[r2SCAN] ruthenium aluminide (space group Pm3̄m), magnesium substitutional on ruthenium, chemical potentials bounded by the elemental phases or spontaneous vacancy formation, competing compounds not considered (remark: not checked against measurements): Mg impurity formation energy in the Ru-rich limit, referenced to bulk Mg = 0.73 eV, Mg impurity formation energy in the Al-rich limit, referenced to bulk Mg = -0.70 eV
[r2SCAN] non-crystalline InGaZnO₄, Zn atom (neighbours O at 1.91, 1.93, 1.97 and 2.09 Å; nearest metal Ga at 3.06 Å; 4.44 Å from the defect) at an O vacancy holding one H (charge 0; as H on metal; the missing O was bonded to 2 Ga and 1 Zn; nearest metals Ga at 1.9 Å, Zn at 2.5 Å, Ga at 2.9 Å, Ga at 3.0 Å and In at 3.6 Å) (remark: not checked against measurements; a learned potential made the glass; the isotropic part lacks core polarization; this form is never the stable one in HSE06): isotropic part of the ⁶⁷Zn hyperfine interaction = 11.7 MHz, ⁶⁷Zn hyperfine tensor eigenvalue closest to zero = 11.1 MHz, zinc-67 principal hyperfine parameter A of intermediate magnitude = 11.2 MHz, zinc-67 principal hyperfine parameter A of largest magnitude = 12.9 MHz
[r2SCAN] O vacancy decorated with 2 H atoms near the amorphous SiO₂/amorphous InGaZnO₄ interface, d_int = 6.4 Å (in a-InGaZnO₄, from interface #1) (remark: one site in one model; shallow levels aren't counted; the passivant doesn't stay bonded at the defect; includes a wider rearrangement of the stack; its depth differs with its charge): most stable charge state over the full EF range of the a-InGaZnO₄ bandgap = 4 e
[ωB97X-D3(BJ)] gaseous ScI, name: scandium monoiodide (remark: a ground state's spin is unsure): R_Sc–I = 2.663 Å
[r2SCAN-D4//ωB97X-D3(BJ)] gas-phase dissociative electron attachment e⁻ + Mo(NtBu)(NH2) → Mo(NtBu)⁻ + NH2 (remark: not checked against measurements): 0 K thermochemical threshold energy = 3.28 eV
[r2SCAN+rVV10] OH-functionalized Si(111) surface with one group bonded to each top-layer Si, band of the Si-O stretch of OH bonded to Si (mixed with the motion of the slab's own bonds; one mode per cell), A_cell = 1.2 nm² (remark: an idealized termination): mean bond length ⟨r⟩ of the stretching bonds = 1.672 Å, interatomic force constant along the bond axis, from the Cartesian Hessian = 22.8 eV/Å²
[PBEsol] the Sc vacancy on Sc/Si-terminated CrB-type ScSi(010), ideal cut, lowest-energy termination (remark: the same calculation in r2SCAN missed its lab check on pure metals' adatoms): Em∥, migration barrier in the [001] direction = 3.01 eV, diffusion activation energy Q = E_f + Em along [001], stoichiometric crystal at 300 °C = 3.73 eV, migration energy Em for motion across [001] = 3.19 eV, diffusion activation energy Q = E_f + Em across [001], stoichiometric crystal at 300 °C = 3.90 eV
[a mean-field microkinetic model on optB88-vdW//rev-vdW-DF2 (worse than guessing on published processes)] thermal ALD of Ir on Ir(211) from Ir(MeCp)(chd), then H2O, doses: 10 Pa for 2 s then 100 Pa for 10 s, with 5 s purges, chd: 1,3-cyclohexadiene (remark: this model missed its lab check; every site acts as a step edge in the model; the precursor already loosens a ligand as it lands; the model has no sink for the precursor's carbon, so any that stays limits growth; unlimited, CVD-like growth from an endless supply of gas, with solid C favoured; not yet steady): net growth per cycle of iridium at a deposition temperature of 100 °C = 0.28 atoms/nm²
[ωB97M-V//ωB97X-D3(BJ)] gaseous GeEt3Cl, name: chlorotriethylgermane (remark: not checked against measurements; the ion is at best metastable; a dipole-bound anion wouldn't show in this basis): adiabatic electron affinity EA_ad = -0.32 eV
[r2SCAN] germanium (space group Fd3̄m), constant hydrostatic P = 8 GPa, tension ∥ [111], other σij relaxed, σ and ε referenced to the state under P alone: transverse strain along [11̄0] at 1% tensile strain = -0.2 %, transverse strain along [11̄0] at 2.5% tensile strain = -0.5 %, transverse strain along [11̄0] at 5% tensile strain = -0.9 %, transverse strain along [11̄0] at 7.5% tensile strain = -1.3 %, transverse strain along [11̄0] at 10% tensile strain = -1.6 %, transverse strain along [11̄0] at 12.5% tensile strain = -1.9 %
[HISS] 4H-silicon carbide, oxygen interstitial, spin state with total moment 1 μB for defect charge -1 and 0 μB for defect charge -2, metastable form of the defect at charge -1 (remark: one charge is never the lowest (negative U); such values missed their lab check): vertical emission energy for radiative electron capture at charge state -1 = 0.63 eV, vertical optical transition energy for electron ionization at q = -2 = 3.27 eV, vertical photoluminescence energy for hole capture at charge -2 = 0.41 eV, E_abs for hole photoemission to the valence band from q = -1 (vertical) = 3.06 eV
[ωB97M-V/SMD//B3LYP-D4] oxidation of the Si–C bond in Si(OSiH₃)₃-CH₃ (a cluster model of a low-k organosilicate dielectric) by aqueous H₂SO₅, nonconcerted oxidation, 3 additional explicit H₂O, 1 M preformed etchant complex (remark: this method missed its lab check; probably too high, as this functional overestimates saddles with a long O-O bond): Gibbs energy of the second transition state relative to the separated reactants (C-O forms, Si-C breaks, O-O breaks and H transfer, 25 °C) = 173.3 kJ/mol
[HSE06 on r2SCAN+rVV10 geometries] coherent, periodic (111) multilayer of perovskite-phase SrTiO₃ and BaZrO₃, 3:1 cation layers per repeat, no external stress (remark: not checked against measurements): excess energy over a mechanical mixture of 0.75 perovskite SrTiO₃ and 0.25 perovskite BaZrO₃ = 122.6 meV per formula unit
[LAK on r2SCAN geometries] In₂O₃ (space group Ia-3) with 6.25% of the In atoms replaced by Ta (1.9×10²¹ cm⁻³), ordered array of neutral impurities, 6 nearest-neighbor O, pure host's r2SCAN lattice, local symmetry 2, spin-orbit coupling neglected (remark: the same calculation in HSE06 missed its lab check; another form is close in energy, and other methods may prefer it; its carriers just fill a band of the ordered array, and might be free in a random alloy): calculated Δ(EC − EV) on doping for the host-like band edges = 0.190 eV
[PBEsol] wurtzite AlN with Zr on 6.25% of the cation sites and compensating vacancies on 2.08% of the cation sites, (0001) film at -3% biaxial strain, one quasi-random Al44Zr3N48 cell (remark: the same calculation in r2SCAN+rVV10 missed its lab check): ordinary component of the high-frequency dielectric tensor, E ⊥ c = 4.80, ion-clamped dielectric constant parallel to c = 5.10
[harmonic transition-state theory on r2SCAN+rVV10//rev-vdW-DF2] splitting of adsorbed SiH₃Cl into adsorbed SiH₂Cl and one hydrogen adatom on the silicon-terminated (210) face of HfSi (axis lengths b < c < a) (remark: the same calculation in rev-vdW-DF2 missed its lab check on barriers; it probably has a faster way to split): decadic logarithm of the forward rate coefficient in s⁻¹ at 200 °C = 10.7, decadic logarithm of the forward rate coefficient in s⁻¹ at 300 °C = 11.2, decadic logarithm of the forward rate coefficient in s⁻¹ at 400 °C = 11.6, log10(k_rev/s⁻¹) at 300 °C, per site at unit coverages = 11.1, log10 of the reaction probability per gas-surface collision at 300 °C = 0.0
[PBEsol on rescaled r2SCAN geometries] TiN (space group Fm-3m), free-standing 0.64 nm thick (100) film, 3 atomic layers, with 5.6 F atoms/nm² adsorbed in an ordered layer on the top face (remark: this method missed its lab check on elements' work functions): mean work function φ (upper and lower surfaces) = 4.20 eV
[rev-vdW-DF2//r2SCAN+rVV10] a-Al₂O₃ slab with 7.2 surface OH per nm², reaction MoO2Br2 → MoO2Br* + Br*, slab cell with a surface area of 1.11 nm² (remark: r2SCAN+rVV10 missed its lab check on barriers; one patch of a glass that a learned potential made; other bonds change too; the slab has a lower form): transition-state energy relative to the separated reactants = -0.15 eV
[harmonic transition-state theory on rev-vdW-DF2] CNH₂ dissociation into NH₂ and atomic C on the Al-terminated (001) surface of θ-CuAl₂ (remark: this method missed its lab check on barriers): decadic logarithm of the forward rate coefficient in s⁻¹ at 200 °C = 5.6, decadic logarithm of the forward rate coefficient in s⁻¹ at 300 °C = 7.0, decadic logarithm of the forward rate coefficient in s⁻¹ at 400 °C = 8.0, log10(k_rev/s⁻¹) at 300 °C, per site at unit coverages = -2.5
[LAK on r2SCAN geometries] amorphous In-Ga-Zn-O (In:Ga:Zn = 3:1:1), O atom (bonded to 2 In and 1 Zn; 3.22 Å from the defect) at an O vacancy holding two H (charge 0; as two H on metals; the missing O was bonded to 3 In; nearest metals In at 2.0 Å, In at 2.2 Å, In at 2.5 Å, Zn at 2.6 Å and In at 3.6 Å) (remark: such values missed their lab check; a learned potential made the glass): electric quadrupole coupling constant C_Q of the O-17 nucleus = -4.33 MHz
[ωB97X-D3(BJ)] gaseous TaCl4(OtBu), name: (tert-butoxo)tetrachlorotantalum: maximum Cl-Ta-O angle = 113 deg
[optB86b-vdW on r2SCAN geometries] tantalum metal (space group Im3̄m), silver diffusion by exchange with a vacancy, substitutional on the Ta site, paired with V_Ta (remark: not checked against measurements): migration energy for three-dimensional diffusion = 0.98 eV, energy of the highest solute–vacancy exchange transition state above the lowest-energy solute–vacancy pair = 0.98 eV, solute–vacancy binding energy (positive = attractive) = 0.29 eV
[HSE06-D3(BJ)//r2SCAN+rVV10] Si₀.₅Ge₀.₅(100)-(2×1), with one H on each dimer atom, etch step (*Ge)2(*SiH)GeH + H2O2(g) → (*Ge)(*SiH)GeH(OH) + *Ge(OH) (H2O2 breaking the Ge-Ge back bond), A = 1.22 nm² per surface cell (remark: not checked against measurements; one random arrangement of the alloy): ΔE_ads before reaction (negative if bound) = -0.27 eV, ΔE (separated reactants → product, best site) = -2.71 eV
[a collision-limit estimate on r2SCAN-D4//PBE0-D3(BJ)] gas-phase reaction GeCl3 → GeCl2 + Cl (remark: not checked against measurements): log10 of the upper-bound first-order rate constant (s⁻¹) in the high-pressure limit at 200 °C = -6.6, log10 of the upper-bound first-order rate constant (s⁻¹) in the high-pressure limit at 300 °C = -2.6, log10 of the upper-bound first-order rate constant (s⁻¹) in the high-pressure limit at 400 °C = 0.2
[harmonic transition-state theory on optB88-vdW//rev-vdW-DF2] H transfer from adsorbed SiH₂F₂ to the Ni/Si-terminated NiSi(010) surface (unit cell with b < a < c) to give SiHF₂* and H* (remark: the same calculation in rev-vdW-DF2 missed its lab check on barriers): decadic logarithm of the forward rate coefficient in s⁻¹ at 200 °C = 11.9, decadic logarithm of the forward rate coefficient in s⁻¹ at 300 °C = 12.2, decadic logarithm of the forward rate coefficient in s⁻¹ at 400 °C = 12.4, log10(k_rev/s⁻¹) at 300 °C, per site at unit coverages = 7.4, log10 of the reaction probability per gas-surface collision at 300 °C = 0.0
[r2SCAN] dititanium nitride (space group P4₂/mnm), manganese diffusion by exchange with a vacancy, substitutional on the Ti site, paired with V_Ti (remark: not checked against measurements; activation energies built on it missed their lab check): activation energy for migration within the (001) plane = 2.34 eV, upper bound on the migration barrier for three-dimensional diffusion = 2.40 eV, energy of the highest solute–vacancy exchange transition state above the lowest-energy solute–vacancy pair = 1.64 eV
[transition-state theory on r2SCAN-D4//PBE0-D3(BJ)] the gas-phase reaction Ge(OEt)4 + H2S → Ge(OEt)3(SH) + EtOH (remark: not checked against measurements; the barrier from the reactants' complex may be much higher): log10(k_obs/s⁻¹) under pseudo-first-order conditions, 100 Pa co-reactant, 200 °C = -4.4, log10(k_obs/s⁻¹) under pseudo-first-order conditions, 100 Pa co-reactant, 300 °C = -3.2, log10(k_obs/s⁻¹) under pseudo-first-order conditions, 100 Pa co-reactant, 400 °C = -2.4
[r2SCAN+rVV10] W (211) (remark: the program warned about an electronic state; the slab's magnetism may be an artefact): electron work function = 4.40 eV
[PBEsol + a Boltzmann size-effect model] Al₂Pt₃Sr (space group P6/mmm), (101̄0)-oriented single crystal, current in the (101̄0) plane at 90° to [0001], completely diffuse boundary scattering at the surfaces (remark: not checked against measurements; its bulk resistivity comes from a calculation that missed its lab check; the lattice has imaginary phonons at 295 K in one or more functionals): 295 K resistivity of a 5 nm-thick film = 43.0 micro-ohm cm, 295 K resistivity of a 10 nm-thick film = 36.3 micro-ohm cm, 295 K resistivity of a 20 nm-thick film = 32.1 micro-ohm cm
[HSE06 on r2SCAN geometries] amorphous Ga-Zn mixed oxide with a molar Ga-to-Zn ratio of 1:5, O atom (neighbours Ga at 1.83 Å (which has 3 O), Zn at 1.91 Å (4 O), Zn at 1.95 Å (4 O); 2.39 Å from the defect) at an O vacancy (charge +1; the missing O was bonded to 1 Ga and 3 Zn; nearest metals Ga at 1.7 Å, Zn at 1.8 Å, Zn at 2.8 Å, Zn at 2.8 Å and Zn at 3.1 Å) (remark: not checked against measurements; a learned potential made the glass; this form is never the stable one in HSE06): ¹⁷O isotropic hyperfine coupling constant = -54.9 MHz, smallest-magnitude principal value of the ¹⁷O hyperfine tensor = -44.4 MHz, principal ¹⁷O hyperfine coupling constant of intermediate magnitude = -44.7 MHz, ¹⁷O hyperfine tensor eigenvalue of greatest magnitude = -75.6 MHz
[HSE06 on r2SCAN geometries] amorphous In-Ga-Zn oxide (In:Ga:Zn = 1:4:1), O atom (bonded to 1 In and 2 Ga; 3.23 Å from the defect) at an O vacancy (charge +2; the missing O was bonded to 1 In and 2 Ga; nearest metals Ga at 2.1 Å, Ga at 2.3 Å, Ga at 2.5 Å, In at 2.9 Å and Ga at 2.9 Å) (remark: such values missed their lab check; a learned potential made the glass): electric quadrupole coupling constant C_Q of the O-17 nucleus = 5.93 MHz
[r2SCAN+rVV10] bare (111) face of platinum, reaction [C6H6N]H* + Hf(NMe2)4 → [C6H6N]Hf(NMe2)3* + HNMe2 (Hf(NMe2)4 = tetrakis(dimethylamido)hafnium) at a full inhibitor layer of aniline (bound by aniline → aniline*; 1.8 per nm²), slab cell with a surface area of 1.67 nm² (remark: not checked against measurements): transition-state energy relative to the separated reactants = -0.57 eV, activation energy Ea referenced to the adsorbed state = 0.69 eV, energy change of reaction from isolated reactants to adsorbed products = -1.57 eV, ΔE_rxn (separated reactants → separated products) = -0.52 eV